Simulation summary

According to DFT (PBEsol), the point defect Br_O in zircon-type yttrium orthovanadate (1/24 substitution) has a ΔE_sub of 4.56 eV. At the DFT (PBEsol) level, tetragonal Ti5Se4(101) surface (I4/m, tetragonal) (d_slab = 12.9 Å) shows a surface formation energy of 1.58 J m-2. At the HSE06 hybrid DFT level, orthorhombic Ca3CrN3 (Cmcm, orthorhombic) shows a net magnetic moment μ of 0.14 μB per atom. According to r2SCAN meta-GGA, the point defect Ti_Sc in tetragonal La3ScZn4 (P4/mmm, tetragonal) (1/4 substitution) has a mean density of states in a window of roughly ±0.4 eV centred on EF of 0.928 states/eV per atom. At the DFT-LDA level, rhombohedral InGa4NAs4(11-20) surface (R3m, rhombohedral) (d_slab = 3.9 Å) shows a CBM depth below vacuum of 3.62 eV. According to r²SCAN+D3(BJ)+SOC, tetragonal SnGe2(001) surface (I41/amd, tetragonal) (hydrogen-terminated film, 4.5 Å thick) has a CBM depth below vacuum of 2.81 eV. According to HSE06+D3(BJ), a nanosheet of monoclinic BiTe2 (C2/m, monoclinic) (2 monolayers) has an electron effective mass of 0.33 m_e. According to r²SCAN+rVV10, hexagonal LaCoZn(10-10) surface (P-62m, hexagonal) (d_slab = 6.1 Å) has a surface formation energy of 1.36 J m-2. According to DFT (PBEsol), the neutral point defect V_Pt (site 4 of 5) in tetragonal Y3Pt12Ga (P4/mmm, tetragonal) (32-atom simulation cell, with respect to the elemental phases) has a formation energy of 1.57 eV. According to r2SCAN meta-GGA, the neutral point defect V_S (next to 2 Mo and 1 Ta) in a sheet of TaMo2S6 (supercell size: 27 atoms) has a mean density of states in a window of roughly ±0.4 eV centred on EF of 0.241 states/eV per atom. According to SevenNet-l3i5 (machine-learned potential), tetragonal TaMoN (P4/nmm, tetragonal) has a formation energy of -0.81 eV atom⁻¹. At the HSE06 hybrid DFT level, the neutral point defect Ca_La in tetragonal CaLaSe2 (P4/mmm, tetragonal) (32-atom simulation cell, with respect to the elemental phases) (remark: doubtful: it includes the strain energy of another functional's geometry) shows a formation energy of -0.07 eV. According to HSE06+D3(BJ), PtTa2S4Se2 (C2/m) has a mean density of states in a window of roughly ±0.2 eV centred on EF of 0.117 states/eV per atom. According to rVV10, the point defect Bi_Sn in trigonal NbV2Sn2S10 (P-3m1, trigonal) (1/6 substitution) has a mean density of states in a window of roughly ±0.4 eV centred on EF of 0.540 states/eV per atom, a spin polarization near the Fermi level of 54.59 % and a largest single-site spin moment (m_max) of 1.146 μB. At the PET-OMat-S (machine-learned potential) level, tetragonal NbFeNi2 (I4/mmm, tetragonal) shows a C44 of 115.6 GPa, a Voigt-Reuss-Hill Poisson ratio ν_VRH of 0.275, a longitudinal acoustic velocity (polycrystalline average) of 5.576 km s⁻¹, an isotropic aggregate VS of 3.109 km s⁻¹ and an elastic Debye temperature θD of 442.1 K. At the r2SCAN meta-GGA level, the (001) surface of SnS (P212121) (19.4 Å film) (remark: doubtful: it includes the strain energy of another functional's geometry) shows a surface formation energy of 0.25 J m-2. At the DFT (PBEsol) level, Hf2CoRh (P4/mmm) shows a volume per atom of 15.9 Å3/atom. At the DFT (PBEsol) level, monoclinic TiNi2Si6 (C2/m, monoclinic) shows a power reflection coefficient at 589 nm of 51.25 %, a real part of the complex refractive index at 589 nm of 3.966, a k (589 nm) of 2.807, a real part of the complex refractive index at 193 nm of 1.495 and a k (193 nm) of 2.918. At the HSE06 hybrid DFT level, monoclinic FeCoPt2 (Cm, monoclinic) shows a theoretical Eg of 0.00 eV. According to r2SCAN meta-GGA, the point defect Ti_Fe in full-Heusler MnFe2Si (1/16 substitution) (remark: doubtful) has a largest single-site spin moment (m_max) of 2.863 μB. At the r²SCAN+SOC level, trigonal RaSr2S3 (P-3m1, trigonal) shows a hole effective mass (harmonic mean over directions) of 0.582 m_e. At the r²SCAN+SOC level, the (001) surface of Zr2VN2 (C2/m) (11.0 Å film) (remark: doubtful: differences from other cells or methods may come from unequal k-meshes, smearings or other settings) shows a largest single-site spin moment (m_max) of 2.092 μB. According to DFT (PBEsol), monoclinic Zn5In2Te6Se2 (Cm, monoclinic) has an electron effective mass of 0.10 m_e. According to r²SCAN+D3(BJ), the neutral point defect Sn_Nb (site 1 of 2) in monoclinic SnHfNb2S8 (P2/m, monoclinic) (supercell size: 24 atoms) has an average outward displacement of the defect's nearest neighbors of 0.072 Å and a max. displacement of host atoms of 0.103 Å. According to HISS, monoclinic Rb2Cd2OSe2(010) surface (C2/m, monoclinic) (d_slab = 8.5 Å) has a theoretical Eg of 2.76 eV. At the DFT (PBEsol) level, trigonal Ti2Ni3Cu(11-20) surface (P-3m1, trigonal) (d_slab = 8.3 Å) shows a mean density of states in a window of roughly ±0.2 eV centred on EF of 0.923 states/eV per atom. At the WC level, the neutral point defect F_i in orthorhombic RuWO5 (Pmma, orthorhombic) (28-atom simulation cell, with respect to the elemental phases) (remark: doubtful: it includes the strain energy of another functional's geometry) shows a formation energy of -0.29 eV. According to HSE12s+SOC, tetragonal Ta3Ru2Al(110) surface (P4/mmm, tetragonal) (d_slab = 8.4 Å) has a WF of 4.57 eV. At the r2SCAN meta-GGA level, a thin film exposing the (110) face of Mn2Fe3Co2 (~11 Å thick, indexed on the ordered crystal's axes) (remark: doubtful: the cell isn't fully relaxed) shows a theoretical Eg of 0.00 eV. According to PET-OMAD-S (machine-learned potential), BaPd2InGe (P4/nmm) has a bulk modulus K of 78 GPa. At the DFT (PBEsol) level, Sn substituting for P in Cd2GeSiP4 (I-4) (1 in 20) (remark: doubtful: the moment doesn't fit the electron count, so bands are partly filled on this k-mesh) shows a theoretical max. energy gap near EF of 0.635 eV and a theoretical occupied-unoccupied gap of 0.000 eV. At the DFT (PBEsol) level, a (110) film of PtHg (about 8 Å thick, with Ag for the outermost Hg) shows an average distance from each atom to its closest neighbor of 2.761 Å, a vertical distance between the top and bottom atoms of 6.333 Å and a nearest-neighbour distance from a substitution site to the rest of the slab of 2.865 Å.